Pd5Si2Y2 (space group P4/mmm), neutral Y monovacancy (12-fold site), cell size N_atoms = 36; r2SCAN+SOC; density of states within about 0.4 eV of the Fermi level 0.431 states/eV per atom
Br4F2NbRb2 (space group C2/m), (110) slab, 11.9 Å thin film; v2-sregTM (remark: doubtful: a missing or small moment may come from starting with too little spin, or none); work function 4.24 eV